Calculated properties

| crystal | space group | system | functional | result |
|---|---|---|---|---|
| Bi15Sc16MoS48 | R3 | - | r2SCAN | shear modulus 27 GPa; Young's modulus 72 GPa |
| ScSbS3 | Pnma, #62 | point defect V_S⁰ | r2SCAN+rVV10 | change of the net moment by a vacancy 0.00 μB |
| LaIr2Ga3 intermetallic | Cmcm, #63 | - | r2SCAN | shear modulus 49 GPa; Young's modulus 131 GPa |
| silver cadmium antimonide AgCdSb | F-43m, #216 | - | r2SCAN | volume 24 Å³ per atom |
| Sn2Cd2AsP3 | C2, #5 | - | r2SCAN | formation energy -0.2 eV per atom |
| lanthanum cadmium oxide La3CdO | Imma, #74 | - | r2SCAN+rVV10 | elongation of the equilibrium shape 1; flatness of the equilibrium shape 1; share of the equilibrium shape on its main form of face 25 %; mean surface energy of the equilibrium shape 1.101 J/m²; formation energy of a 5 nm particle -1.221 eV per atom; sphericity of the equilibrium shape 0.96 |
| hafnium indium nitride Hf3InN | Cmcm, #63 | - | HSE06 | calculated band gap 0.0 eV |
| Mo7MnBr16Cl8 | Cm, #8 | - | r2SCAN+U+rVV10 | calculated band gap with spin-orbit coupling 0.16 eV |
| Cu2Ge3O8(100) slab | C2/m, #12 | - | r2SCAN+U | ionization energy 6.9 eV |
| Ag3GeO4 | C2, #5 | - | r2SCAN | formation energy -0.7 eV per atom |
| indium rhodium vanadium oxide In12RhV3O28 | P1, #1 | - | r2SCANh | density 6.65 g/cm³; energy above competing phases 90 meV/atom |
| PrAgAl | Imm2 | - | r2SCAN | formation energy -0.4 eV per atom |